First-principles data

[PBEsol on r2SCAN+rVV10 geometries] a free-standing (101) film of 8 cation layers cut from polar orthorhombic (Pca21) ZrO2, polar axis c, with 3 H2O taken up on each face per 37 Å² cell (remark: not checked against measurements; it may have no barrier to the lower form; sensitive to the arrangement of H; only metastable): vacuum level at the polarization's positive face minus that at its negative face = -2.29 eV
[LDA on r2SCAN+rVV10 geometries] freestanding HfO₂ membrane with (001) faces and 4 cation layers, derived from the polar oIII polymorph (Pca2_1), spontaneous polarization along c, positive termination takes up 1 OH⁻ and negative termination 1 H⁺, both per 26 Å² (remark: not checked against measurements; sensitive to the arrangement of H): vacuum level at the polarization's positive face minus that at its negative face = 0.02 eV
[LDA on r2SCAN+rVV10 geometries] a free-standing (001) film of 6 cation layers cut from polar orthorhombic (Pca21) Hf0.5Zr0.5O2, polar axis c, Hf and Zr in alternate planes, with 1 H2O taken up on each face per 26 Å² cell, faces named by its polarization as cut (remark: not checked against measurements; the film left that phase as it relaxed, and what it became depends on the search; sensitive to the arrangement of H): vacuum level at the polarization's positive face minus that at its negative face = 0.52 eV